Computed values

1. LiInO$_{2}$ (space group No. 33): r²SCAN+rVV10 ρ$_{calc}$ 5.09 g/cm^3, energy above the convex hull of competing phases 94 meV per atom, cohesive energy of the solid 4.39 eV per atom